Calculated properties

- 3R-MoS2 (R3m): DFT (LDA) (remark: doubtful: it includes the strain energy of another functional's geometry) ΔH_f -1.11 eV per atom [experimental value: MoS2 (P63/mmc): formation enthalpy = -64.96 kcal/mol]
- AlInPAs (P3m1): PBE+D3(BJ) (remark: doubtful: it includes the strain energy of another functional's geometry) ΔH_f -0.31 eV per atom
- Ge3Si3N8 (Pm): PET-OMAD-S (machine-learned potential) ΔH_f -0.71 eV per atom
- SnSiO4 (P-42_1m): RPBE (remark: doubtful: it includes the strain energy of another functional's geometry) ΔH_f -1.67 eV per atom
- SnTi2N3Br (P4/mmm): DFT (PBEsol) ΔH_f -0.77 eV per atom
- PbMgSSe (R3m): PET-MAD-S 1.6 (machine-learned potential) ΔH_f -1.09 eV per atom
- Al4NiPt2Ru (Pmmm): PET-OMat-S (machine-learned potential) ΔH_f -0.84 eV per atom
- TiNiGe2 (Pmn21): DFT (r2SCAN) ΔH_f -0.31 eV per atom
- CdAs (Pbca): SevenNet-l3i5+D3(BJ) (machine-learned potential) ΔH_f -0.06 eV per atom
- PtNiGeSi (P21/m): DFT (r2SCAN) ΔH_f -0.48 eV per atom
- ZnLi2Cl4 (Fd-3m): SCAN (remark: doubtful: it includes the strain energy of another functional's geometry) ΔH_f -1.79 eV per atom
- WNbGeSi3 (Amm2): MACE-MPA-0 (machine-learned potential) ΔH_f -0.34 eV per atom
- Sn2Hf2TeS3Se4 (P1): PET-OMat-S (machine-learned potential) ΔH_f -0.65 eV per atom
- SnGa3 (Cm): DFT (PBE) ΔH_f 0.04 eV per atom
- cubic CeO2: WC (remark: doubtful: it includes the strain energy of another functional's geometry) ΔH_f -3.49 eV per atom [experimental value: formation enthalpy = -1089 kJ/mol (fluorite, 298 K)]
- CaC2-type LaC2: DFT (r2SCAN) ΔH_f -0.41 eV per atom [experimental value: formation enthalpy = -17 kcal/mol (298 K)]
- Li2ZnSiGeO6 (P2): DFT (PBE) ΔH_f -2.07 eV per atom
- Ir3Hf (Pm-3m): DFT (r2SCAN) (remark: doubtful: it includes the strain energy of another functional's geometry) ΔH_f -0.88 eV per atom
- TiHf2C3 (Immm): WC (remark: doubtful: it includes the strain energy of another functional's geometry) ΔH_f -1.01 eV per atom
- Zr4Hf8LuY3 (P-6m2): DFT (PBEsol) ΔH_f 0.07 eV per atom
- MoW2S6 (Cm), 2D slab, layer count 1: PBE+D3(BJ) ΔH_f -0.89 eV per atom
- Au2Rb2IBr5 (P1): DFT (PBEsol) ΔH_f -0.96 eV per atom
- NbVC2 (R-3m): DFT (PBEsol) (remark: doubtful: it includes the strain energy of another functional's geometry) ΔH_f -0.57 eV per atom
- SnAlSrH (P3m1): PET-OMat-S (machine-learned potential) ΔH_f -0.45 eV per atom